First-principles data

MnAlTe4 (P2/m), two-dimensional (2D) nanosheet, 1L
functional: rev-vdW-DF2
work function: 5.3 eV

Rb4K2AsP (C2/m)
functional: MACE-MPA-0 (machine-learned potential)
transverse speed of sound in a polycrystal: 1.676 km/s
elastic Debye temperature: 162.1 K

Zr2PtPdCu2In2 (P-4m2), neutral point defect Zr_Pd, vs. pure elements, 32 atoms/cell
functional: r2SCAN meta-GGA
defect formation energy: 3.0 eV

HfTa2C2 (Immm)
functional: r2SCAN meta-GGA
energy of formation: -0.8 eV per atom

Fe2Al (0001) surface (P-3m1), slab thickness = 12.7 Å
functional: PBEsol+DMFT
calculated band gap: 0.0 eV

HfGe2BiO8, (100)-oriented film, around 10 angstroms thick, outermost oxygen swapped out for selenium
functional: HSE06 hybrid DFT
calculated band gap: 0.0 eV

ScZr2Fe (Pnma)
functional: SCAN+rVV10
density of states within about 0.4 eV of the Fermi level: 1.042 states/eV per atom

Sr3PdSn3Bi2, (10-10)-oriented film, ~14 Å thick, indexed on the ordered crystal's axes, outermost Sr replaced by Ca
functional: r2SCAN meta-GGA
calculated band gap: 0.0 eV

germanium nitride, (0001)-oriented film, slab thickness of about 8 Å
functional: HSE06 hybrid DFT
electron affinity: 4.8 eV

Mg2Au (C2/m)
functional: r2SCAN meta-GGA
density of states within about 0.4 eV of the Fermi level: 0.258 states/eV per atom

LaYBC2 (I4mm)
functional: HSE06 hybrid DFT
density of states within about 0.4 eV of the Fermi level: 0.243 states/eV per atom

NiAs-type niobium monosulfide (10-10) surface (P63/mmc), slab thickness = 11.3 Å
functional: r2SCAN meta-GGA
work function: 4.1 eV